| crystal | symmetry | system | theory | remark | result |
|---|---|---|---|---|---|
| monoclinic hafnia | P21/c | carbon–carbon complex (C(O)–C(O)), charge -1, spin 1/2, on the O site with 4 Hf at a mean 2.20 Å and the O site with 3 Hf at a mean 2.08 Å, about C1 symmetry, nucleus: C with 1 C at 1.47 Å and 4 Hf at 2.12 to 2.35 Å, part of the defect, 1.47 Å from the atom with the most spin | PBEsol on HSE06 geometries | - | isotropic ¹³C hyperfine coupling constant -1.34 MHz; dipolar ¹³C hyperfine coupling constant T (A∥ = a_iso + 2T) 16.5 MHz; integrated spin magnetization in the atom's Voronoi volume 0.203 electrons |
| solid V(thd)2O | - | molecular crystal, space group P21, 2 formula units per primitive cell, an ordered model of a disordered crystal | r2SCAN+rVV10//rev-vdW-DF2 | the same calculation in rev-vdW-DF2 missed its lab check on differences between like compounds | E_sub (no ZPE or thermal corrections) 153.9 kJ/mol; heat of sublimation at 298 K (approximated as static energy − 2RT) 149.0 kJ/mol |
| gas-phase ion-pair formation e⁻ + Mg(OH)(OtBu) → Mg(OH)⁻ + OtBu⁺ (rearranged) + e⁻ | - | - | B2GP-PLYP-D3(BJ)//ωB97X-D3(BJ) | not checked against measurements | thermodynamic threshold energy at 0 K 8.93 eV |
| gaseous HfH3(SH) | - | name: trihydrido(sulfanyl)hafnium | binary-encounter-Bethe (BEB) theory on Hartree-Fock orbitals with an ωB97M-V threshold | not checked against measurements; Hartree-Fock's electronic state may differ from DFT's | total electron impact ionisation cross-section at 100 eV 8.94 Å²; total electron impact ionisation cross-section at 200 eV 6.75 Å²; total electron impact ionisation cross-section at 500 eV 3.82 Å²; total electron impact ionisation cross-section at 1000 eV 2.29 Å² |
| amorphous multicomponent oxide with In, Ga and Zn cations in a mole ratio of 2:1:1 | - | O atom (bonded to 2 In, 1 Ga and 1 Zn; 3.33 Å from the defect) at an O vacancy holding one H (charge -1; as H on metal; the missing O was bonded to 3 In and 1 Zn; nearest metals Ga at 1.6 Å, In at 1.7 Å, In at 2.4 Å, Zn at 3.0 Å and In at 3.6 Å) | DFT (r2SCAN) | such values missed their lab check; a learned potential made the glass; metals trap two of the electrons, and in HSE06 such forms are almost never as stable as charge +1 | ¹⁷O C_Q 1.30 MHz; asymmetry parameter η of the electric field gradient tensor 0.84 |
| the gas-phase dissociative ionization e⁻ + FeI2 → FeI⁺ + I + 2 e⁻ | - | - | CCSD(T)//ωB97X-D3(BJ) | not checked against measurements; includes a large, rough spin-orbit shift | thermodynamic threshold energy at 0 K 11.03 eV |
| amorphous Ta2O5 with 4.7 OH per nm² | - | reaction C2H3O2* + H2O → AcOH + OH* at a full inhibitor layer of acetic acid (bound by AcOH + OH* → C2H3O2* + H2O; 3.9 per nm²), 1.27 nm² cell | ωB97M-V//r2SCAN+rVV10 | r2SCAN+rVV10 missed its lab check on layers' densities and losses; one patch of a glass that a learned potential made; the reference surface relaxed to a lower form; the slab has a lower form | TS energy relative to separated reactants -0.73 eV; ΔE_rxn (separated reactants → adsorbed products) -0.76 eV; energy of the separated products relative to the separated reactants 0.63 eV; gaseous product desorption energy 1.39 eV |
| amorphous multicomponent oxide with In, Ga and Zn cations in a mole ratio of 3:1:1 | - | O atom (bonded to 1 In and 2 Ga; 3.60 Å from the defect) at an O vacancy (charge +2; the missing O was bonded to 3 In and 1 Ga; nearest metals Ga at 2.1 Å, In at 2.5 Å, In at 2.5 Å, In at 2.7 Å and In at 3.3 Å) | DFT (r2SCAN) | not checked against measurements; a learned potential made the glass; without the cell's charged background, about 0.2 eV higher per unit of positive charge; with the core hole its sign may differ | O 1s binding energy shift in the initial-state approximation, relative to the O mean in the pristine film 0.17 eV; O 1s binding energy shift without final-state effects, relative to the same atom in the absence of the defect -0.03 eV |
| amorphous multicomponent oxide with In, Ga and Zn cations in a mole ratio of 1:3:6 | - | O atom (bonded to 1 In and 3 Zn at 1.92 to 2.14 Å), defect-free, melt-quenched sample 3 | DFT (r2SCAN) | such values missed their lab check; a learned potential made the glass | ¹⁷O C_Q -1.80 MHz; asymmetry parameter η of the electric field gradient tensor 0.85 |
| gaseous MoOS | - | name: oxosulfidomolybdenum | ωB97M-V without VV10//ωB97X-D3(BJ) | not checked against measurements | mean static electronic polarisability 10.6 Å^3 |
| 4H-SiC | P63mc | interstitial C, net spin 1 μB at charge -1 and 0 μB at charge -2 | r2SCAN + one-dimensional multiphonon theory with HSE06 coupling | such values missed their lab check badly, and real capture can be far faster | direct non-radiative multiphonon capture cross-section for electrons at 300 K, defect initially in charge state -1 7.6e-17 cm² |
| InGaZnO4 (amorphous, low density, 5.24 g/cm³) | - | O atom (neighbours Ga at 1.84 Å (which has 4 O), Ga at 1.89 Å (3 O), Zn at 1.99 Å (4 O); 2.87 Å from the defect) at an O vacancy (charge +1; the missing O was bonded to 2 Ga and 1 Zn; nearest metals Ga at 1.7 Å, Ga at 1.8 Å, Zn at 3.3 Å, Ga at 3.9 Å and In at 3.9 Å) | DFT (r2SCAN) | not checked against measurements; a learned potential made the glass; this form is never the stable one in HSE06 | Fermi contact coupling A_iso of ¹⁷O -73.5 MHz; principal ¹⁷O hyperfine coupling constant of smallest magnitude -65.2 MHz; intermediate-magnitude principal value of the ¹⁷O hyperfine tensor -65.3 MHz; ¹⁷O HFC tensor principal value of greatest magnitude -90.0 MHz |
| amorphous multicomponent oxide with In, Ga and Zn cations in a mole ratio of 4:2:3 | - | O atom (bonded to 1 In and 2 Ga at 1.86 to 2.18 Å), defect-free, melt-quenched sample 3 | DFT (r2SCAN) | such values missed their lab check; a learned potential made the glass | ¹⁷O C_Q 4.91 MHz; asymmetry parameter η of the electric field gradient tensor 0.46 |
| theta-aluminum oxide | - | fluorine–vacancy complex (F(O)–V(Al)), ground-state configuration in each charge state | DFT (r2SCAN) | the supercell may bias an open shell's anisotropy; not checked against measurements | biaxial strain coefficient of the formation energy ((001) plane, tensile strain positive) in charge state -1, Fermi energy at the valence-band maximum 189 meV/%; dE_f/dε (uniaxial stress ∥ [100], tensile ε > 0, q = -1, EF = E_VBM) 7 meV/% |
| gas-phase dissociative electron attachment e⁻ + CuEt → Cu⁻ + C2H5 | - | - | ωB97M-V//ωB97X-D3(BJ) | not checked against measurements | thermodynamic threshold energy at 0 K 1.10 eV |
| Cu interstitial in hydrogenated amorphous silicon nitride (a-SiN:H, 20 at.% H) | - | charge q = +1, EF − E_VBM = Eg/2, mean of the per-cell minimum-energy sites | PBEsol on r2SCAN geometries | not checked against measurements; the glass is a bond-switching model; the glass settled further in some cells; the guest binds to a flaw of the glass in some cells | formation energy with μ_Cu = E(bulk Cu) 1.47 eV; solution energy with a gas-phase Cu atom as reference -2.60 eV |